Calculations on aluminum substituting for magnesium in Mg1 O3 Zn2 in P3̄m1, No. 164 (in-plane biaxial strain of +3%, (0001) orientation (pseudocubic {111}), 1-in-4 substitution) with PBEsol yield a ΔE_sub of 0.93 eV.